Computed values

Compound & Space group & System & Functional & Electron affinity [eV] & observed \\
\hline
orthorhombic SnS & Cmc2₁ & (1 3 0)-oriented surface, outermost layer S, subsurface Sn, from the bulk band edges & r²SCAN+rVV10 & 4.27 & SnS (Pnma): electron affinity 3.65 eV (single crystal, 300 K, XPS and IPES) \\
monoclinic InPSe₂S₂ & C2 & (1 0 0)-oriented surface, outermost layer S, subsurface Se, from the bulk band edges & r²SCAN+rVV10 & 4.17 & - \\
trigonal ordered Mg₀.₁₂₅Zn₀.₈₇₅O & P3m1 & (112̄0)-oriented surface, outermost layer a half layer of Zn₄O₄, subsurface MgZn₃O₄, from the bulk band edges & r²SCAN & 4.72 & - \\
orthorhombic PbAl₂O₄ & Ama2 & (0 1 0)-oriented surface, outermost layer a half layer of O, subsurface Pb, from the bulk band edges & r²SCAN & 2.35 & - \\
weberite-type Ag₂ZnAlF₇ & - & (0 1 1)-oriented surface, outermost layer F, subsurface F and 2 F, from the bulk band edges & HSE & 5.07 & - \\
monoclinic CaGa₄O₇ & C2/c & (1 1 0)-oriented surface, outermost layer O, subsurface Ga and O, from the bulk band edges & HSE & 3.20 & - \\
orthorhombic Tl₂MnF₅·H₂O & Cmcm & (1 1 0)-oriented surface, outermost layer a half layer of Tl, subsurface O, from the bulk band edges & HSE & 3.42 & - \\
cubic Mg(NO₃)₂ & Pa3̄ & (1 1 0)-oriented surface, outermost layer a half layer of O, subsurface a half layer of O and NO, from the bulk band edges & HSE & 3.56 & - \\